compound	space group	case	theory	remark	result
aluminum arsenide (AlAs)	F-43m	lattice Al atom given an initial recoil energy, one simulation of a primary knock-on atom with 4 bonds to arsenic, 0 K cell of 144 atoms, launched with 9.09 eV roughly 3° off [-1-1-1] and 68° from head-on toward a bonded neighbor, launch line passing 2.1 Å from the arsenic atom 4.2 Å ahead	r2SCAN molecular dynamics	-	potential energy relative to the perfect crystal at 4.11 fs 0.40 eV; potential energy relative to the perfect crystal at 5.53 fs 0.64 eV; potential energy relative to the perfect crystal at 8.45 fs 1.16 eV; potential energy relative to the perfect crystal at 11.46 fs 1.65 eV; potential energy relative to the perfect crystal at 16.17 fs 2.28 eV; potential energy relative to the perfect crystal at 24.56 fs 3.31 eV
ZB Al0.67Sc0.33N containing 4.17% magnesium and 4.17% silicon (cation basis)	-	zero pressure, one Al28Sc16Si2Mg2N48 SQS	HSE06 on r2SCAN+rVV10 geometries	this method missed its lab check	calculated electronic band gap (counting any defect levels) 3.6 eV
Si0.5Ge0.5(100) with OH and H coadsorbed at the Si and Ge sites, respectively, of every dimer, on alternate sides of the row	-	C atom (in C5H13AlO; bonded to 3 H and C; one of 2 alike) of reacted AlMe2(OiPr) (turned into C5H14AlO2 (with OH from the slab, on Si)), adsorbate coverage of 0.82 per nm²	HSE06 ΔSCF on r2SCAN+rVV10 geometries	its lab check passed, but had no case like this; one random arrangement of the alloy; other products may be lower	C 1s core ionization energy (relative to the vacuum level of the surface with no adsorbate, calibrated using one experimental peak) 288.98 eV
crystalline GaAlAs2 (P-4m2) with 3.4×10²⁰ cm⁻³ of Zn impurities at 3.12% Al-site occupancy	-	non-SOC calculation, ordered alloy host at its undoped r2SCAN lattice constants, periodic neutral impurity array	TASK on r2SCAN geometries	the same calculation in HSE06 missed its lab check	calculated bandgap shift upon doping, measured between the host-like band edges -0.048 eV